DFT results

Within r2SCAN, LiMgHgIn (F-43m, #216) is found to have a formation energy per atom of -0.21 eV atom⁻¹.